Simulation summary

## Li3CaMgPN4 in P21/m, (110) surface
DFT-r2SCAN results
remark: may be polar
surface energy per unit area: 1.1 J/m2

## Pb2AlNbO6(01-12) in Fm-3m, #225
DFT-r2SCAN results
surface energy per unit area: 0.9 J/m2

## NaTh2S3(0001) in P63/mmc, #194, a different cut
DFT-r2SCAN results
surface energy per unit area: 0.6 J/m2

## Ta2N3(101) in P-4m2, #115
DFT-r2SCAN results
surface energy per unit area: 1.8 J/m2

## HfTa2Fe2CuInSb2(101) in Imm2, #44, spin-restricted
DFT-r2SCAN results
remark: may be polar
surface energy per unit area: 1.9 J/m2

## YSbSi2As8Te6(001) in P-1, #2
DFT-r2SCAN results
surface energy per unit area: 0.0 J/m2

## NiCu5Ge2 in P4/mmm, (111) surface, no spin
DFT-r2SCAN results
surface energy per unit area: 1.2 J/m2

## SbTeSe4(001) in P2/m, #10
r²SCAN+D4 results
surface energy per unit area: 0.1 J/m2

## NaPt8 in C2/m, (111) surface
DFT-r2SCAN results
surface energy per unit area: 1.4 J/m2

## CoZn3Ga(11-20) in R-3m, #166, spin-restricted
DFT-r2SCAN results
remark: may be polar
surface energy per unit area: 1.4 J/m2

## Ca2Pt(010) in Pnma, #62
DFT-r2SCAN results
surface energy per unit area: 0.7 J/m2

## Ba2PdPb(100) in P21/m, #11
DFT-PBEsol results
surface energy per unit area: 0.5 J/m2

## TiB2O5(111) in Pbcn, #60
DFT-r2SCAN results
surface energy per unit area: 0.6 J/m2

## Ag3Al5S9(100) in P1, #1
r²SCAN+rVV10 results
surface energy per unit area: 0.4 J/m2

## HfAuIn(111) in F-43m, #216
DFT-r2SCAN results
remark: may be polar
surface energy per unit area: 1.5 J/m2

## Sr13Ca27Al2P28 in P3, (10-11) surface
DFT-r2SCAN results
remark: perhaps lowered by a distortion
surface energy per unit area: 0.7 J/m2

## CaCuGe3 in Pm-3n, (111) surface
DFT-r2SCAN results
remark: perhaps lowered by a distortion
surface energy per unit area: 0.5 J/m2

## hexagonal WSi2(11-21)
DFT-r2SCAN results
surface energy per unit area: 2.0 J/m2

## GeTa4Te4(130) in Ibam, #72
r²SCAN+rVV10 results
surface energy per unit area: 0.2 J/m2

## tetragonal TlF(103) in P4/nmm, #129
DFT-r2SCAN results
surface energy per unit area: 0.1 J/m2

## ScTiRu4AlSi(210) in P4/mmm, #123
DFT-r2SCAN results
surface energy per unit area: 2.4 J/m2

## Cu6GeMoS8(100) in F-43m, #216
DFT-r2SCAN results
surface energy per unit area: 0.4 J/m2

## double perovskite Ca2AlNbO6(11-2)
DFT-r2SCAN results
surface energy per unit area: 1.5 J/m2

## Ru8PdZn7Sb8 in Fm-3m, (211) surface
r²SCAN+rVV10 results
surface energy per unit area: 1.7 J/m2